Computed values

[r²SCAN] Zr in fcc Rh at the Σ = 11 symmetric tilt boundary, GB plane (113), rotation axis [1-10], Rh substitutional site, 1.3 Å off the boundary plane, 1 solute/0.84 nm² (remark: this method missed its lab check): segregation energy from a substitutional site in bulk Rh (negative if bound) = -0.16 eV